Formula, Space group, System, Method, Partial atomic volume of a single added Li atom [Å3], Difference in total cell magnetic moment (with minus without one interstitial Li atom) [Bohr magnetons]
Sc₂TeSe₂, "Fddd, No. 70", Liᵢ, r2SCAN+rVV10, -1.2, 0.00